DFT results

Formula	Space group	Case	Functional	Remark	Result
GaAs	-	hydrogen interstitial defect, charge +1, no free-carrier scattering	PBEsol (partly with r2SCAN force constants) + T-matrix and Boltzmann transport	the same calculation in r2SCAN missed its lab check on dopants that give free carriers; the defect's scattering is probably a little low; from a small supercell, whose images affect the defect strongly; rough, as an atom is too loosely held to be harmonic	lattice heat conductivity for 1 × 10¹⁷ defects per cubic centimetre at 300 K 35.9 W m⁻¹ K⁻¹; 300 K lattice thermal conductivity at a defect density of 1E18 cm-3 35.2 W m⁻¹ K⁻¹; lattice thermal conductivity κl (300 K, 1e19 defects/cm³) 31.1 W m⁻¹ K⁻¹; κ_latt(300 K) at a defect concentration of 1×10²⁰ cm⁻³ 20.5 W m⁻¹ K⁻¹; lattice thermal conductivity at 300 K for a defect concentration of 1 × 10²¹ cm⁻³ 9.08 W m⁻¹ K⁻¹
Ca₆Cu₂Sn₇	C2/m, no. 12	r2SCAN structure, axes b < c < a	r²SCAN	-	ρλ product (constant mean free path, from the direction-averaged conductivity) 29.6 ×10⁻¹⁶ Ω m²
Ge in place of one Rh atom 5.2 Å below the Rh(110) surface	-	-	rev-vdW-DF2	this method missed its lab check on pure metals	Ge-for-Rh substitution energy vs. solid germanium and rhodium -0.73 eV
hydroxylated α-Al₂O₃(0001) with a bridging OH density of 15.3 nm⁻²	-	band of the O-H stretch of OH bonded to two Al (the lower in wavenumber of 2 such; 2 modes per cell) at the reacting site before the step O-H* + Hf(MeCp)2Me(OMe) → O-Hf(MeCp)2(OMe)* + CH4, 1.4 nm² cell	r2SCAN+rVV10	not checked against measurements	IIR per cell (E ⊥ surface) 15 km/mol
gaseous W(CO)5	-	-	PBE0-D3(BJ)	-	shortest W–C bond distance between the central atom and a ligand 1.928 Å; upper end of the range of central W to ligand C distances 2.040 Å; IAO partial charge of the central W atom 0.23 e; Q_Bader of the central W 1.46 e
clean Ru(0001)	-	reaction Ru(EtCp)(dmpd) → C14H19Ru* + H* (by C-H scission; Ru(EtCp)(dmpd) = (2,4-dimethylpentadienyl)(ethylcyclopentadienyl)ruthenium) at a full inhibitor layer of trimethoxy(propyl)silane (bound by Si(nPr)(OMe)3 → SiC6H15O3* + ½ H2; 1.9 per nm²), 1.57 nm² cell	optB88-vdW//r2SCAN+rVV10	not checked against measurements; a product has no bond to the surface, and might desorb	reaction energy to the adsorbed products, relative to the separated reactants 0.53 eV
amorphous-phase SrTiO₃	-	reaction Sr-O + H2O → Sr-OH + H-O of one molecule with one Sr-O bond, at one 2.63 Å bond picked for a low transition state, with the attacked Sr bonded to 7 O, and the leaving O to 1 Ti and 3 Sr at angles of 90°, 118° and 145° to the bond	r2SCAN on r2SCAN+rVV10 geometries	barely checked against measurements; a learned potential made the glass; other bonds change too; probably about 0.2 eV too low, to judge by coupled cluster on molecules; the search is unsure in glasses with a metal; next to no barrier is left with zero-point energy; the attacked bond doesn't fully break	E_act with respect to the molecule's most favorable state next to the bond 0.03 eV
monoclinic HfO₂	-	indium–vacancy defect pair (In_Hf–V_O), charge +1, on the O site with 3 Hf at 2.04 to 2.14 Å	r²SCAN	such values missed their lab check	defect-induced change in the 1s binding energy of one oxygen atom 4.5 Å from the center of the defect (initial-state model, relative to the perfect crystal) 0.45 eV; defect-induced change in the 1s binding energy of one oxygen atom 5.1 Å from the center of the defect (initial-state model, relative to the perfect crystal) 0.64 eV